Au4In2Sb in R-3m, (10-11) surface, 12.5 Å film
functional: PBEsol
theoretical band gap: 0.00 eV

SbSeCl in P6_3mc
functional: HSE06+D3
theoretical band gap: 1.57 eV

MnGaB in Cmmm, (110) surface, 8.3 Å film
functional: HSEsol
theoretical band gap: 0.00 eV

Rb2SrSe2O8 in R-3m
functional: mBEEF
theoretical band gap: 4.81 eV